Simulation summary

With RPBE + harmonic transition-state theory on rescaled r2SCAN geometries and vibrations, we obtain for F_i migration in titanium disilicide (TiSi2) [Cmcm] (parallel to [001] (fastest direction), F2 pressure of 1 bar, dilute-solution approximation, ignoring compound precipitation) (remark: not checked against measurements) a log10 of the permeability in atoms/(m s) (100 °C) of 2.4, a log10 of the permeability in atoms/(m s) (400 °C) of 9.3 and a log10 of the permeability in atoms/(m s) (800 °C) of 12.5.

Calculations on B migration by the interstitial mechanism in RuAl [Pm-3m] (under 1 bar each of B2H6 and H2, as if the solution stayed dilute and no compound formed) with PBEsol + harmonic transition-state theory on rescaled r2SCAN geometries and vibrations (remark: not checked against measurements) yield a log10 of the permeability in atoms/(m s) (100 °C) of -0.8.